Calculated properties

Crystal & Theory & Remark & Energy of substitutional Cu relative to the lowest-energy Cu configuration there [eV] & Energy difference between the substitutional Cu–vacancy pair on Au sites and the most stable state of Cu there [eV] \\
\hline
Cu diffusion in bulk fcc Au & GGA-PBEsol & the same calculation in r2SCAN missed its lab check & 0.00 & 0.60 \\